[transition-state theory on r2SCAN+rVV10] wurtzite CoO(0001) with 5.7 bridging OH per nm² (a model of cobalt's native oxide), reaction [C2H3O2]* + Hf(NMe2)4 → NMe2* + [C2H3O2]Hf(NMe2)3* (Hf(NMe2)4 = tetrakis(dimethylamido)hafnium) at a full inhibitor layer of acetic acid (bound by AcOH + OH* → C2H3O2* + H2O; 5.7 per nm²), 1.40 nm² cell, gas at 10 Pa (remark: not checked against measurements; an unconfirmed saddle; with estimated vibrations): Arrhenius activation energy Ea with the adsorbed state as initial state, T = 250 °C = 1.42 eV, log10 of the frequency factor for reaction of the adsorbed molecule in s⁻¹ at 250 °C = 9.9, log10 of the rate constant from the adsorbed state in s⁻¹ at 250 °C = -3.8, lg(k_rev/s⁻¹), T = 250 °C = 5.5, log10 of the one-way (forward) rate per site in s⁻¹ at 250 °C, with no reverse reaction = -14.3